| Formula | Symmetry | System | Method | Theoretical band gap [eV] |
|---|---|---|---|---|
| MoNbGe4 (110) | C2/m, no. 12 | 9.3 Å thick film | DFT (r2SCAN) | 0.00 |